According to DFT-PBEsol, Mg2AgGaTe4 [I-42m] (+3% uniaxial strain along [001]) has a min. optical phonon freq. at Γ (imag. as negative) of 38.22 cm⁻¹.